DFT results

Formula & Space group & System & Theory & Remark & Result \\
\hline
CH$_4$ & I-43m & at 1 GPa & r2SCAN+D3(BJ) & doubtful: two programs disagree under rVV10 & V/N 7.9 A^3/atom \\
Rh$_2$Pd$_3$ & R-3m & - & DFT (r2SCAN) & - & a-axis length 2.740 Å; length of lattice vector c 33.41 Å; mass density 12.04 g/cm^3; average nearest-neighbor distance 2.693 Å; shortest Pd–neighbor distance in the first coordination shell 2.733 Å; maximum distance from Pd to its first-shell neighbors 2.784 Å \\
Se2Br & C2/m & - & rev-vdW-DF2 & - & V/N 27.9 A^3/atom \\
Zr$_4$HfCrN$_6$ & C2/m & - & DFT (PBEsol) & - & magnetic moment per atom 0.12 μ_B/atom \\